First-principles data

r²SCAN predicts that the (101̄4) surface of O2 Rb1 Y1 (R3̄m, no. 166) (top layer O, then RbY) has a filled surface-state position with respect to the VB maximum of 0.25 eV and a scalar surface stress ½ Tr f (positive if tensile) of 1.1 N/m.
r2SCAN with HSE06 band edges gives interstitial Ni in wurtzite AlN (P63mc) (in the growth that favours it most) a formation energy for EF in the middle of the band gap of 5.35 eV.
r²SCAN gives the (211) surface of SrS (Pm-3m) (ending in SrS over SrS, from the bulk band edges) a conduction band minimum below the vacuum level of 1.95 eV.
r2SCAN with HSE06 band edges gives Mg on Al's site in Ca3AlN3 (P21/c) a (0/−) CTL above the VBM of 0.73 eV and a (0/−) CTL below the CBM of 2.91 eV.
r2SCAN with HSE06 band edges predicts that a substitutional B impurity at the Si site in beta-silicon nitride has a no-phonon line energy for electron trapping by the defect in charge state 0 of 4.74 eV, an E_rel (e⁻ capture at q = 0) of 0.81 eV, a mean phonon energy of the q → q − 1 electron-capture transition with q = 0 of 93 meV, a S (Huang–Rhys, lower bound) for e⁻ capture at q = 0 of 8.7, a classical activation energy for non-radiative electron capture by a centre of charge 0 of 4.80 eV and an emission peak energy for radiative electron capture in charge state 0 of 3.94 eV.
r²SCAN gives the (11-22) surface of BaPdWO6 (P312) (ending in half a plane of O over O, half a plane of O and BaPdW, from the bulk band edges) a conduction band minimum below the vacuum level of 4.88 eV.
r2SCAN+rVV10 with HSE06 band edges predicts that a substitutional Fe impurity at the Y site in Se2 Te1 Y2 (Immm, no. 71) has a number of unpaired electrons (q = +1) of 4, a number of unpaired electrons (q = 0) of 5 and a number of unpaired electrons (q = -1) of 4.
r²SCAN gives the (010) surface of BaIn2(P2O7)2 (C2/c) (ending in half a plane of O over half a plane of Ba, 2 P, half a plane of O and 2 O, from the bulk band edges) a conduction band minimum below the vacuum level of 1.95 eV.